1. W self-diffusion along the Σ5 (310)[001] symmetric tilt grain boundary in bcc W: r²SCAN (remark: this method missed its lab check) W vacancy migration energy along [001] 1.72 eV, W vacancy migration energy along [1-30] 2.03 eV, self-interstitial migration barrier along [001] (W) 0.11 eV, self-interstitial migration barrier along [1-30] (W) 0.79 eV